{"compound": "wz-ZnO with a cation-site Be concentration of 16.7%", "system": "zero external stress, single Zn40Be8O48 SQS cell, concerted ferroelectric switching via layered hexagonal geometry", "method": "DFT-r2SCAN", "remark": "the same calculation in r2SCAN+rVV10 missed its lab check; real films switch at far lower fields", "intrinsic switching field from the maximum slope of the energy path, forward [MV/cm]": 23.4, "theoretical intrinsic coercivity from the steepest slope of the polarization-reversal path, backward [MV/cm]": 23.6}